Calculated properties

We ran DFT-PBE on the (001) surface of rock-salt TaC (Fm-3m) (6.7 Å film) and found that its surface energy is 1.55 J/m2. In experiments on TaC (phase not stated), the mean surface energy is 1.29 J/m² (1373 K). When the (001) surface of Sc2SnO5 (Cmcm) (5.2 Å film) is calculated with DFT (LDA), the electron affinity is 2.23 eV. We ran DFT (LDA) on a two-dimensional structure of SnSSe (Cm) (number of layers: 1) (remark: doubtful) and found that its ionization energy is 6.29 eV. We ran SevenNet-0 (machine-learned potential) on Fe₃Co₂Pt (P4/mmm) and found that its volume is 12.2 Å³/atom. When Mo substituting for Nb in TiNbRu4Al2 (R-3m) (1 in 4) is calculated with PET-MAD-S 1.6 (machine-learned potential), the substitution energy is 1.14 eV. When monoclinic Cr5Te8 (C2/m) is calculated with SevenNet-l3i5 (machine-learned potential), the energy of formation is -0.26 eV/atom. We ran DFT-PBEsol on the Ta₂O₅(010) surface (Cmmm) (film thickness 6.6 Å) (remark: doubtful: it includes the strain energy of another functional's geometry) and found that its surface energy is 0.82 J/m2. When a two-dimensional structure of Ga₄TeSe₃ (P2/m) (number of layers: 1) is calculated with PBE+D3(BJ), the cleavage energy is 0.30 J/m2. We ran HSE06@PBE on the K₂ClI(112̄0) surface (R3̄m) (film thickness 11.4 Å) and found that its electron affinity is 1.32 eV. We ran PET-OMAD-S (machine-learned potential) on Sn₈Ge₄Pb₃Si (P3m1) and found that its volume is 31.7 Å³/atom. When a neutral missing Al atom in C15 LuAl₂ (24-atom supercell, Al-rich conditions) is calculated with DFT-r2SCAN, the defect formation energy is 2.22 eV. We ran rev-vdW-DF2 on a two-dimensional structure of GeSb₂STe₃ (R3m) (number of layers: 1) and found that its computed smallest direct gap is 0.401 eV. When BiTaO₄ (I4₁/amd) is calculated with HSE06@PBE, the computed band gap is 3.94 eV. When BiTaO4 (phase not stated) is measured, the band gap is 2.7 eV. We ran DFT (LDA) on the NiAs-type CrSb(112̄0) surface (film thickness 8.0 Å) and found that its net moment is 1.51 μB/atom. We ran DFT-PBE on the Pt₃Se₂Te₄(010) surface (Cm) (film thickness 6.0 Å) and found that its mean distance to the nearest neighbour is 2.564 Å, its distance between the film's outermost nuclei is 3.919 Å and its shortest distance between two atoms is 2.448 Å. When V₂AlO₄ (Imma) is calculated with DFT-PBEsol, the density of states within about 0.4 eV of the Fermi level is 0.483 states/eV per atom, the spin polarisation near the Fermi level is 88.81 % and the largest spin moment on one atom is 1.806 μB. We ran PBE+D3(BJ) on a sheet of InGaTe2 (P63mc) (1 layer) (remark: doubtful) and found that its electron affinity is 3.89 eV. We ran SevenNet-l3i5 (machine-learned potential) on the wurtzite CdS(101̄0) surface (P6₃mc) (film thickness 3.6 Å) and found that its surface energy is 0.24 J/m2. When a neutral missing O atom (site 5 of 6) in GaAl₃O₆ (Cm) (supercell size: 30 atoms, reference: pure elements) is calculated with DFT-PBEsol (remark: doubtful: it includes the strain energy of another functional's geometry), the defect formation energy is 5.52 eV. We ran MACE-MPA-0 (machine-learned potential) on a neutral I-on-Hg antisite in CdHgAsI (R3m) (supercell size: 28 atoms, reference: pure elements) and found that its defect formation energy is -0.37 eV. When the rhombohedral AgSbTe₂(112̄0) surface (film thickness 4.4 Å) is calculated with DFT-PBE, the electron affinity is 3.59 eV. We ran DFT-r2SCAN on a (110) film of IrCoAl2 (about 8 Å thick, with Ti for the outermost Al) and found that its density of states within about 0.2 eV of the Fermi level is 0.751 states/eV per atom. When substitutional Al on the Sn site (next to 5 S and 1 Se) in Sn₂S₃Se (Ima2) (site fraction 1/8) is calculated with DFT-PBE, the substitution energy is -0.55 eV. We ran DFT-PBE on the rutile SnO₂(100) surface (film thickness 9.7 Å) and found that its mean distance to the nearest neighbour is 2.055 Å, its distance between the film's outermost nuclei is 9.397 Å and its shortest distance between two atoms is 2.026 Å.